Simulation summary

FeGe(BO3)2 (space group P-1) / r²SCAN+U shifted to the HSE06 gap / direct optical absorption onset E_onset at 1 μm⁻¹ 4.92 eV / calculated absorption onset relative to the band gap 0.99 eV / direct optical absorption onset E_onset at 10 μm⁻¹ 6.25 eV / α_direct at λ = 589 nm 0.00 per μm / η_max of an ideal 0.5 μm thick solar cell (direct transitions only) 0.0 %
KZnNpSe3 (space group Cmcm) / r²SCAN+rVV10 shifted to the HSE06 gap / refractive index in the long-wavelength limit 2.41 / electronic dielectric constant 5.80 / optical constant n at 589 nm 2.64 / optical anisotropy Δn in the long-wavelength limit 0.332 / birefringence at 589 nm 0.586 / direct optical absorption onset E_onset at 1 μm⁻¹ 1.80 eV
Fe2(SeO3)3·H2O (space group P21/c) / r²SCAN+U / DOS effective mass md* of the conduction band 26 m_e / effective DOS Nc (T = 300 K) 3.3e+21 cm^-3 / E(next same-spin CB) − E(lowest CB) 0.00 eV / effective mass of holes 6.1 m_e / density of states effective mass of holes 5.2 m_e / effective density of states in the valence band at room temperature 3e+20 cm^-3
Ni3Sb4O6F6 (space group I-43m) / r²SCAN+U / electron effective mass m* 0.55 m_e